Simulation summary

GGA-PBEsol predicts that Y2GaN3 (P3m1, #156) has a hole mass (harmonic mean over directions) of 2.252 m_e.
DFT-LDA gives MgCu2SiSe4 (Pmn2_1, #31) (-4.5% uniaxial strain along [100]) a hole mass (harmonic mean over directions) of 0.335 m_e.
r²SCAN predicts that YSc2In3N6 (Imm2, #44) (remark: doubtful) has a hole mass (harmonic mean over directions) of 0.418 m_e.
GGA-PBE predicts that ordered Mg0.5Zn0.5GeO2 (P3m1, #156) has a hole mass (harmonic mean over directions) of 1.253 m_e.
GGA-PBE gives CdZnPt2F12 (P-1) (-4.5% biaxial strain in the (001) plane) a hole mass (harmonic mean over directions) of 3.230 m_e, an energy relative to the unstrained cell of 9.329 meV/atom and a mean in-plane stress, positive in tension of -2.233 GPa.
r²SCAN predicts that LuGa2AlS6 (R3, #146) has a hole mass (harmonic mean over directions) of 1.117 m_e.
r2SCAN+D3(BJ)-ATM predicts that rock salt potassium fluoride (+1% uniaxial strain along [001]) (remark: doubtful) has a hole mass (harmonic mean over directions) of 2.861 m_e.
GGA-PBEsol gives open-framework elemental silicon (Si24) a hole mass (harmonic mean over directions) of 0.296 m_e. As measured, Si (phase not stated) has a hole mass of 0.16 m_e (lowest hole mass).
GFN1-xTB (tight binding) gives ordered Hf0.25Ti0.75O2 (C2/m, #12) (-2% biaxial strain in the (100) plane) a hole mass (harmonic mean over directions) of 0.836 m_e, an energy relative to the unstrained cell of 5.708 meV/atom and a mean in-plane stress, positive in tension of -4.695 GPa.
LAK gives a freestanding sheet of ordered W0.25Mo0.75S0.25Se1.75 (+2% biaxial strain in its plane) a hole mass (harmonic mean over directions) of 2.171 m_e, an energy relative to the unstrained cell of 10.73 meV/atom and a mean in-plane stress, positive in tension of 2.667 N/m.
r2SCAN+rVV10 gives ScB2N3 (Fmm2, #42) (on the lattice of AlB2N3) (remark: doubtful) a hole mass (harmonic mean over directions) of 1.678 m_e.
GGA-PBE predicts that yttrium orthotantalate (P-4m2, #115) has a hole mass (harmonic mean over directions) of 1.349 m_e.
WC gives GaAlO3 (R3c, #161) (at 10 GPa) a hole mass (harmonic mean over directions) of 1.491 m_e.
r²SCAN gives ordered Sn0.75Ge0.25O2 (Immm, #71) (+1.5% biaxial strain in the (100) plane, other dimensions held) a hole mass (harmonic mean over directions) of 1.450 m_e, an energy relative to the unstrained cell of 6.017 meV/atom and a mean in-plane stress, positive in tension of 5.963 GPa.
r²SCAN gives HfWO5 (Pmm2, #25) (remark: doubtful) a hole mass (harmonic mean over directions) of 1.167 m_e.
GGA-PBEsol predicts that SrCaPbTiO6 (I-4, #82) (remark: doubtful) has a hole mass (harmonic mean over directions) of 8.442 m_e.